Calculated properties

Formula	Symmetry	System	Theory	Remark	Result
B2 RhGa	Pm-3m	r2SCAN structure	r2SCAN meta-GGA	-	ballistic conductance per area (across the (001) plane) 0.570 ×10¹⁵ S/m²; ballistic conductance per area (across the (110) plane) 0.496 ×10¹⁵ S/m²; ballistic conductance per area (across the (111) plane) 0.512 ×10¹⁵ S/m²
SbEt3 adsorbed on α-cristobalite SiO2(101) with 4.9 single silanols per nm²	-	coverage 0.61 per nm², intact	ωB97M-V//r²SCAN+rVV10	the same calculation in r2SCAN+rVV10 missed its lab check	adsorption energy (negative if bound) -0.70 eV
AlMe2Cl adsorbed on bare Re(0001)	-	coverage 0.95 per nm², intact	vdW-DF2	the same calculation in r2SCAN+rVV10 missed its lab check; at best metastable, as a reacted form is lower in r2SCAN+rVV10	adsorption energy (against half a free [AlMe2Cl]2 molecule) -0.46 eV
Si₃₀C₁₀O₅₅H₃₀ supercell representing OSG (SiCOH) with 1 terminal methyl per 3 Si	-	one CH4 molecule, at one cell's bottleneck, centred 1.16 Å from the nearest atom of the undisturbed glass, closest contact H to H 2.15 Å	transition-state theory on r²SCAN+rVV10	not checked against measurements; the glass is a bond-switching model; uncertain by an order of magnitude or more; a real film may be far more permeable	log10 of the permeability in mol/(m s Pa) (that cell's, dilute gas, 25 °C) -27.2; log10 of the permeability in mol/(m s Pa) (that cell's, dilute gas, 200 °C) -22.5; log10 of the permeability in mol/(m s Pa) (that cell's, dilute gas, 400 °C) -20.1
free pair of neutral boron and manganese atoms	-	lowest electronic state found, relative to the separate atoms	scalar-relativistic Hartree-Fock	not checked against measurements	interaction energy (0.8 Å apart) 56.76 eV; interaction energy (0.9 Å apart) 34.25 eV; interaction energy (1 Å apart) 22.02 eV; interaction energy (1.1 Å apart) 15.05 eV; interaction energy (1.2 Å apart) 10.65 eV; interaction energy (1.3 Å apart) 7.510 eV
the gas-phase dissociative ionization e⁻ + TaCl5(SMe2) → TaCl4(SMe2)⁺ + Cl + 2 e⁻	-	-	B2GP-PLYP-D3(BJ)//ωB97X-D3(BJ)	not checked against measurements	thermochemical threshold energy at 0 K 10.22 eV
titanium(III) nitride (TiN)	Fm3̄m	Mnᵢ	RPBE on r²SCAN geometries	not checked against measurements	solution energy (against bulk Mn) 6.48 eV
ScSi(010) slab with one Br atom substituted at the Si site 5.4 Å below its Sc-terminated surface	-	axes c < a < b	r²SCAN+rVV10 on rescaled rev-vdW-DF2 geometries	the same calculation in rev-vdW-DF2 missed its lab check on pure metals	substitution energy (Br taken from gaseous HBr minus ½ H2, Si returned to solid Si) 1.47 eV
CH₃N(CH₂)CCH₂ adsorbate on NiSi₂(111), Si-terminated	-	-	rev-vdW-DF2	this method missed its lab check	formation energy (against CH4(g), NH3(g) and H2(g)) 3.99 eV
gas-phase reaction Sc(acnac)3 → Sc(acnac)2 + acnac	-	acnac: 4-methylamino-3-penten-2-onato	PBE0-D3(BJ)	not checked against measurements; the functionals disagree widely	bond dissociation enthalpy at 298 K 413.9 kJ/mol; reaction entropy at 298 K and 1 bar 230 J/(mol K)
adsorbed HCHO on Si–Ti-terminated C54-TiSi₂(131) (lattice constants ordered a < b < c)	-	-	detailed balance with unit sticking on optB88-vdW//rev-vdW-DF2	the same calculation in rev-vdW-DF2 missed its lab check on binding energies	log10 of the desorption rate constant in s⁻¹ (200 °C) -6.8; log10 of the desorption rate constant in s⁻¹ (300 °C) -2.7; log10 of the desorption rate constant in s⁻¹ (400 °C) 0.2
Si(100)-(2×1) with the dangling bond of each dimer atom saturated by H	-	band of the antisymmetric deformation of CH3 bonded to N (8 modes per cell) at the reacting site after the step Si-H* + HfCp(NMe2)3 → Si-Hf(C5H5)(NMe2)2* + HNMe2, 1.2 nm² cell	DFT (PBEsol)	not checked against measurements; the product may have lower forms; rough, from few k-points	infrared intensity (per cell, summed over both in-plane directions) 63 km/mol